First-principles data

TASK predicts that H-decorated O vacancy near the interface of amorphous La<sub>2</sub>O<sub>3</sub> on amorphous SiO<sub>2</sub> (depth in a-La<sub>2</sub>O<sub>3</sub> = 0.5 Å, relative to interface 1) (remark: one site in one model; the glass itself may hold the carrier; the passivant doesn't stay bonded at the defect; a nearby site is lower; a lower state of another sort isn't counted; includes a wider rearrangement of the stack; an unsure charge correction; the same calculation in HSE06 missed its lab check) has a thermodynamic transition level ε(+3/+1) relative to the valence band maximum of amorphous La<sub>2</sub>O<sub>3</sub> of 0.97 eV.